DFT results

- tetragonal Bi3 Co1 Hf3 Rh2 [I-4m2]: r²SCAN volumetric mass density 12.59 g/cm³, energy above the convex hull of competing phases 9 meV atom⁻¹, cohesive energy per atom 5.20 eV per atom
- rhombohedral Bi2 S2 Te1 [R-3m]: r²SCAN volumetric mass density 6.71 g/cm³, energy above the convex hull of competing phases 24 meV atom⁻¹, cohesive energy per atom 2.90 eV per atom